According to HSE, Ba2BeO3 (#36) has a calculated electronic band gap of 3.62 eV. According to r²SCAN+rVV10, thorium diphosphate (#11) has a total magnetic moment per atom of 0.00 μ_B/atom. According to rev-vdW-DF2, Ra2Cu3O4Br2 (I4/mmm) (remark: the magnetic order is undecided) has a highest magnetic moment on any atom of 0.33 μB, a μ_0M_s of 0.03 T, an absolute DOS spin polarization at EF of 52 % and an energetic preference for ferromagnetism over the lowest-lying alternative ordering of 0.0 meV per magnetic atom. At the r²SCAN+rVV10 level, Cs2Si2S5 (#121) shows a ρ_calc of 2.92 g/cm^3, a ΔE vs. competing phases of 30 meV per atom and a cohesive energy (E_coh) of 4.13 eV atom⁻¹.